Simulation summary

crystal, space group, case, method, remark, result
cubic NiAl, Pm-3m, Ni-site Rh, RPBE, not checked against measurements, "formation energy relative to that of Rh's most stable site (extreme Ni-rich limit, where a native defect costs no energy) 0.00 eV; formation energy relative to that of Rh's most stable site (extreme Al-rich limit, where a native defect costs no energy) 0.00 eV; formation energy relative to that of Rh's most stable site (chemical potentials midway between their two extremes) 0.00 eV"
tetragonal MoSi2, I4/mmm, Si-site Rh, DFT (PBEsol), not checked against measurements, "formation energy relative to that of Rh's most stable site (extreme Mo-rich limit, where a native defect costs no energy) 0.00 eV; formation energy relative to that of Rh's most stable site (extreme Si-rich limit, where a native defect costs no energy) 6.48 eV; formation energy relative to that of Rh's most stable site (chemical potentials midway between their two extremes) 2.17 eV"